Computed values

HSE06 ΔSCF on r2SCAN geometries predicts that W on the Hf site complexed with Sr on the Hf site in monoclinic HfO2 (space group No. 14) (charge 0, atom: Sr with 7 O at 2.27 to 2.49 Å, part of the defect) (remark: such values missed their lab check, which had only other elements) has a Sr 3d binding energy minus that of strontium substituting for hafnium in charge state -2 of 0.66 eV.